a free-standing (011) film of 8 cation layers cut from polar orthorhombic (Pca21) ZrO2, polar axis c, with 1 × (Cl⁻ added on the positive face and H⁺ added on the negative face) per 38 Å² cell by r²SCAN+rVV10 (remark: not checked against measurements) → relative change in interlayer spacing from the bulk value for cation layers 7 and 8 (layer 1 at the positive face of the polarisation) -9.8 %
a free-standing (101) film of 12 cation layers cut from non-polar orthorhombic (Pbcn) Hf0.5Zr0.5O2, indexed on a 4.9 × 5.7 × 5.2 Å cell, Hf and Zr in alternate planes, bare by r²SCAN+rVV10 (remark: this method missed its lab check) → interlayer relaxation between cation layers 7 and 8 relative to the bulk (numbered from the surface with the higher vacuum level) -2.7 %, interlayer relaxation between cation layers 8 and 9 relative to the bulk (numbered from the surface with the higher vacuum level) 4.5 %, interlayer relaxation between cation layers 9 and 10 relative to the bulk (numbered from the surface with the higher vacuum level) -8.0 %, interlayer relaxation between cation layers 10 and 11 relative to the bulk (numbered from the surface with the higher vacuum level) 17.7 %, interlayer relaxation between cation layers 11 and 12 relative to the bulk (numbered from the surface with the higher vacuum level) -32.7 %
unsupported 8-cation-layer HfO2 (100) slab cleaved from the tetragonal P42/nmc phase, Miller indices refer to a 3.6 × 3.6 × 5.2 Å cell, 3 O per 37 Å² cell on each surface replaced by 2 F each by r²SCAN+rVV10 (remark: not checked against measurements; it may have no barrier to the lower form; only metastable) → interlayer relaxation between cation layers 7 and 8 relative to the bulk (numbered from the surface with the higher vacuum level) -4.7 %